DFT results

the reaction CH3OH* → CH3* + OH* on Ru(10-15) precovered with 2.2 tmm per nm², 1.35 nm² cell, tmm: trimethylenemethane
functional: harmonic transition-state theory on optB88-vdW//rev-vdW-DF2
remark: the same calculation in rev-vdW-DF2 missed its lab check on clean surfaces' barriers; the layer rearranges into a lower form than its reference; the layer has a lower arrangement that the search missed; counts from the reactant's rearranged layer; the search may have missed a lower arrangement of the layer
log10 of the forward rate constant in s⁻¹ (200 °C): -2.0
log10 of the forward rate constant in s⁻¹ (300 °C): 0.5
log10 of the forward rate constant in s⁻¹ (400 °C): 2.3